Simulation summary

- H-covered Si(001)-2×1, band of the scissor of GeH2 bonded to two Si (2 modes per cell) at the reacting site before the step H* + H* → H2(g) (with one atom from each of two neighbouring top atoms that aren't dimerised (GeH-H and GeH-H); each site atom also has an outer H), 2.4 nm² cell: r²SCAN+rVV10 (remark: not checked against measurements; this method's intensities are noisy on Si and Ge, and weak ones by twofold or more) infrared intensity (per cell, field normal to the surface) 22 km/mol
- α-cristobalite SiO<sub>2</sub>(101) slab bearing 4.9 single silanols (≡Si-OH) per square nanometer of surface, band of the antisymmetric Si-O stretch of O bonded to two Si (one mode per cell) at the reacting site after the step O-SiH2I* + H2O → O-SiH2(OH)* + HI (earlier: SiH2I2 binds at O-H and loses I as HI), simulation cell of 1.6 nm²: PBEsol (remark: not checked against measurements; the product may have lower forms) infrared intensity (per cell, field normal to the surface) 270 km/mol